First-principles data

compound & space group & case & theory & remark & result \\
\hline
1T-TiSe$_2$ & P$\bar{3}$m1 & - & HSE & - & N(E) within ~0.4 eV of E$_F$ 0.143 states/eV per atom \\
hexagonal NbNiB & P$\bar{6}$2m & titanium dopant on a niobium site, 1/9 substitution & GGA-PBEsol & doubtful: the average over energy may be far from the value at the Fermi level itself, and can even change the other way & N(E) within ~0.4 eV of E$_F$ 0.632 states/eV per atom \\
Ca2HfIr3 & P63/mmc & W substituting for Hf, 25% W & HSE & - & N(E) within ~0.4 eV of E$_F$ 0.436 states/eV per atom \\
Mg3Y3CuSi2 & P-62m & neutral Mg-on-Si antisite, 27-atom cell & OFR2 & - & N(E) within ~0.4 eV of E$_F$ 0.441 states/eV per atom \\
tetragonal TiTaCo$_2$Al$_4$ & P4mm & - & r²SCAN & - & N(E) within ~0.4 eV of E$_F$ 0.618 states/eV per atom \\
tetragonal LaRu$_2$In$_2$B & P4/mmm & gallium dopant on a boron site, 1/4 substitution & MS0 & - & N(E) within ~0.4 eV of E$_F$ 0.362 states/eV per atom \\
Al3B2N4P & Imm2 & - & GGA-PBEsol & - & N(E) within ~0.4 eV of E$_F$ 0.087 states/eV per atom; alloy formation enthalpy from the Imm2 parent compounds B$_5$N$_4$P and Al$_5$N$_4$P 132.6 meV/atom \\
tetragonal Sc$_2$HfIn$_3$ & P4/mmm & neutral hafnium-on-indium antisite defect (next to 4 Hf, 4 In and 4 Sc), cell size N$_{atoms}$ = 24 & r²SCAN+SOC & - & N(E) within ~0.4 eV of E$_F$ 0.819 states/eV per atom \\
TiNb3 & Fm-3m & neutral Nb vacancy (next to 8 Nb), 32-atom cell & HSE & - & N(E) within ~0.4 eV of E$_F$ 1.065 states/eV per atom \\
ZrTiSe4 & P2/m & Li substituting for Ti, 1 in 4 & r²SCAN+D3(BJ) & - & N(E) within ~0.4 eV of E$_F$ 0.417 states/eV per atom \\
Bi3S4 & R-3m & - & DFT-LDA & - & N(E) within ~0.4 eV of E$_F$ 0.358 states/eV per atom \\
orthorhombic Nb$_9$Ni$_2$Pt$_{16}$ & Immm & two dopants in close proximity & GGA-PBEsol & - & N(E) within ~0.4 eV of E$_F$ 0.580 states/eV per atom; energy of the pair relative to the two isolated defects 0.111 eV \\